DFT results

PBEsol gives Cu3Ti-type Cu$_3$Sn (cell chosen so that a < b) (remark: not checked against measurements) a ρ₀λ product along a (constant mean free path approximation) of 9.37 ×10⁻¹⁶ Ω m², a ρ₀λ product along b (constant mean free path approximation) of 9.31 ×10⁻¹⁶ Ω m², a ρ₀λ product along c (constant mean free path approximation) of 10.2 ×10⁻¹⁶ Ω m² and a direction-averaged ρ₀λ product (constant mean free path approximation) of 9.60 ×10⁻¹⁶ Ω m². LAK predicts that Y$_3$Zn$_{11}$ [Immm, orthorhombic] (r2SCAN-relaxed structure, a < b < c) has a ρ₀λ product along a (constant mean free path approximation) of 11.8 ×10⁻¹⁶ Ω m², a ρ₀λ product along b (constant mean free path approximation) of 21.7 ×10⁻¹⁶ Ω m², a ρ₀λ product along c (constant mean free path approximation) of 18.9 ×10⁻¹⁶ Ω m² and a ρλ product (constant mean free path, from the direction-averaged conductivity) of 16.3 ×10⁻¹⁶ Ω m². r2SCAN gives GaZr [I4$_1$/amd, tetragonal] (at the r2SCAN equilibrium geometry) a ρ₀λ product along a (constant mean free path approximation) of 15.5 ×10⁻¹⁶ Ω m², a ρ₀λ product along c (constant mean free path approximation) of 43.4 ×10⁻¹⁶ Ω m² and a ρλ product (constant mean free path, from the direction-averaged conductivity) of 19.7 ×10⁻¹⁶ Ω m². LAK gives MoB-type tungsten monoboride (at the r2SCAN equilibrium geometry) a ρ₀λ product along a (constant mean free path approximation) of 9.14 ×10⁻¹⁶ Ω m², a ρ₀λ product along c (constant mean free path approximation) of 14.6 ×10⁻¹⁶ Ω m² and a ρλ product (constant mean free path, from the direction-averaged conductivity) of 10.4 ×10⁻¹⁶ Ω m². r2SCAN with spin–orbit coupling predicts that Mo2As3 [C2/m] (r2SCAN structure, axes b < c < a) has a ρλ product (constant mean free path, from the direction-averaged conductivity) of 35.1 ×10⁻¹⁶ Ω m². LAK gives B32 sodium thallide (at the r2SCAN equilibrium geometry) (remark: the lattice has imaginary phonons at 295 K in one or more functionals) a resistivity–mean free path product, constant-λ approximation of 26.0 ×10⁻¹⁶ Ω m². HSE06 gives BaGe$_2$Ru$_2$ [Fddd, orthorhombic] (r2SCAN-relaxed structure, a < b < c) a ρ₀λ product along a (constant mean free path approximation) of 88.5 ×10⁻¹⁶ Ω m², a ρ₀λ product along b (constant mean free path approximation) of 62.6 ×10⁻¹⁶ Ω m², a ρ₀λ product along c (constant mean free path approximation) of 204 ×10⁻¹⁶ Ω m² and a ρλ product (constant mean free path, from the direction-averaged conductivity) of 93.3 ×10⁻¹⁶ Ω m². r2SCAN with spin–orbit coupling predicts that CuSr [P6$_3$/mmc, hexagonal] (at the r2SCAN equilibrium geometry) (remark: without dispersion, so weakly bound layers or chains may lie too far apart) has a ρ₀λ product along a (constant mean free path approximation) of 19.9 ×10⁻¹⁶ Ω m², a ρ₀λ product along c (constant mean free path approximation) of 19.7 ×10⁻¹⁶ Ω m² and a ρλ product (constant mean free path, from the direction-averaged conductivity) of 19.8 ×10⁻¹⁶ Ω m². HSE06 gives LuPd$_2$Si$_2$ [I4/mmm, tetragonal] (at the r2SCAN equilibrium geometry) a ρ₀λ product along a (constant mean free path approximation) of 14.7 ×10⁻¹⁶ Ω m², a ρ₀λ product along c (constant mean free path approximation) of 7.52 ×10⁻¹⁶ Ω m² and a ρλ product (constant mean free path, from the direction-averaged conductivity) of 11.1 ×10⁻¹⁶ Ω m². HSE06 gives ClHLu [R$\bar{3}$m, rhombohedral] (at the r2SCAN equilibrium geometry) (remark: without dispersion, so weakly bound layers or chains may lie too far apart) a ρ₀λ product along a (constant mean free path approximation) of 63.2 ×10⁻¹⁶ Ω m², a ρ₀λ product along c (constant mean free path approximation) of 1070 ×10⁻¹⁶ Ω m² and a ρλ product (constant mean free path, from the direction-averaged conductivity) of 92.1 ×10⁻¹⁶ Ω m². HSE06 predicts that alpha-Al$_{11}$La$_3$ (r2SCAN-relaxed structure, a < b < c) has a ρ₀λ product along a (constant mean free path approximation) of 28.0 ×10⁻¹⁶ Ω m², a ρ₀λ product along b (constant mean free path approximation) of 24.8 ×10⁻¹⁶ Ω m², a ρ₀λ product along c (constant mean free path approximation) of 25.5 ×10⁻¹⁶ Ω m² and a ρλ product (constant mean free path, from the direction-averaged conductivity) of 26.0 ×10⁻¹⁶ Ω m². r2SCAN with spin–orbit coupling gives CeCo4B4-type B$_4$LuRh$_4$ (at the r2SCAN equilibrium geometry) a ρ₀λ product along a (constant mean free path approximation) of 13.9 ×10⁻¹⁶ Ω m², a ρ₀λ product along c (constant mean free path approximation) of 15.8 ×10⁻¹⁶ Ω m² and a ρλ product (constant mean free path, from the direction-averaged conductivity) of 14.4 ×10⁻¹⁶ Ω m². r2SCAN with spin–orbit coupling gives Ge$_6$Lu$_4$Ru$_7$ [Im$\bar{3}$m, cubic] (at the r2SCAN equilibrium geometry) a resistivity–mean free path product, constant-λ approximation of 28.8 ×10⁻¹⁶ Ω m². r2SCAN gives CMo$_3$Re$_2$ [P4$_1$32, cubic] (at the r2SCAN equilibrium geometry) a resistivity–mean free path product, constant-λ approximation of 19.2 ×10⁻¹⁶ Ω m². PBEsol predicts that MgNi6Ge6 [P6/mmm] (r2SCAN structure) has a ρ₀λ product along a (constant mean free path approximation) of 19.6 ×10⁻¹⁶ Ω m², a ρ₀λ product along c (constant mean free path approximation) of 7.40 ×10⁻¹⁶ Ω m² and a ρλ product (constant mean free path, from the direction-averaged conductivity) of 12.6 ×10⁻¹⁶ Ω m². LAK gives BaCuSb [P6$_3$/mmc, hexagonal] (at the r2SCAN equilibrium geometry) (remark: without dispersion, so weakly bound layers or chains may lie too far apart; its Fermi surface is small, so slight doping could change this greatly; it has a gap, or nearly one, in some functional, so may be no metal) a ρ₀λ product along a (constant mean free path approximation) of 390 ×10⁻¹⁶ Ω m², a ρ₀λ product along c (constant mean free path approximation) of 860 ×10⁻¹⁶ Ω m² and a ρλ product (constant mean free path, from the direction-averaged conductivity) of 477 ×10⁻¹⁶ Ω m². LAK gives Mg$_3$Ru$_2$ [P4$_1$32, cubic] (at the r2SCAN equilibrium geometry) a resistivity–mean free path product, constant-λ approximation of 32.0 ×10⁻¹⁶ Ω m². r2SCAN gives D0a MoNi$_3$ (r2SCAN-optimized geometry with lattice parameters a < c < b) a ρ₀λ product along a (constant mean free path approximation) of 20.4 ×10⁻¹⁶ Ω m², a ρ₀λ product along b (constant mean free path approximation) of 4.83 ×10⁻¹⁶ Ω m², a ρ₀λ product along c (constant mean free path approximation) of 28.9 ×10⁻¹⁶ Ω m² and a ρλ product (constant mean free path, from the direction-averaged conductivity) of 10.3 ×10⁻¹⁶ Ω m². r2SCAN with spin–orbit coupling gives PtSc$_2$ [Pnma, orthorhombic] (DFT-r2SCAN optimised structure, b$_0$ < a$_0$ < c$_0$) a ρ₀λ product along a (constant mean free path approximation) of 36.7 ×10⁻¹⁶ Ω m², a ρ₀λ product along b (constant mean free path approximation) of 20.8 ×10⁻¹⁶ Ω m², a ρ₀λ product along c (constant mean free path approximation) of 28.1 ×10⁻¹⁶ Ω m² and a ρλ product (constant mean free path, from the direction-averaged conductivity) of 27.0 ×10⁻¹⁶ Ω m². RPBE gives Mg$_2$Ni$_3$Si Laves phase (remark: not checked against measurements) a ρ₀λ product along a (constant mean free path approximation) of 29.9 ×10⁻¹⁶ Ω m², a ρ₀λ product along c (constant mean free path approximation) of 9.32 ×10⁻¹⁶ Ω m² and a direction-averaged ρ₀λ product (constant mean free path approximation) of 17.2 ×10⁻¹⁶ Ω m². r2SCAN gives LiPt [P-6m2] (r2SCAN structure) a ρ₀λ product along a (constant mean free path approximation) of 7.17 ×10⁻¹⁶ Ω m², a ρ₀λ product along c (constant mean free path approximation) of 33.4 ×10⁻¹⁶ Ω m² and a ρλ product (constant mean free path, from the direction-averaged conductivity) of 9.72 ×10⁻¹⁶ Ω m². LAK predicts that RhSiTi [Pnma, orthorhombic] (DFT-r2SCAN optimised structure, b$_0$ < a$_0$ < c$_0$) has a ρ₀λ product along a (constant mean free path approximation) of 21.0 ×10⁻¹⁶ Ω m², a ρ₀λ product along b (constant mean free path approximation) of 14.4 ×10⁻¹⁶ Ω m², a ρ₀λ product along c (constant mean free path approximation) of 12.9 ×10⁻¹⁶ Ω m² and a ρλ product (constant mean free path, from the direction-averaged conductivity) of 15.5 ×10⁻¹⁶ Ω m². r2SCAN gives BaTl$_2$ [P6$_3$/mmc, hexagonal] (at the r2SCAN equilibrium geometry) a ρ₀λ product along a (constant mean free path approximation) of 89.7 ×10⁻¹⁶ Ω m², a ρ₀λ product along c (constant mean free path approximation) of 156 ×10⁻¹⁶ Ω m² and a ρλ product (constant mean free path, from the direction-averaged conductivity) of 105 ×10⁻¹⁶ Ω m². LAK predicts that Ag$_4$Sb$_2$Sr [R$\bar{3}$m, rhombohedral] (at the r2SCAN equilibrium geometry) has a ρ₀λ product along a (constant mean free path approximation) of 69.2 ×10⁻¹⁶ Ω m², a ρ₀λ product along c (constant mean free path approximation) of 89.9 ×10⁻¹⁶ Ω m² and a ρλ product (constant mean free path, from the direction-averaged conductivity) of 75.0 ×10⁻¹⁶ Ω m².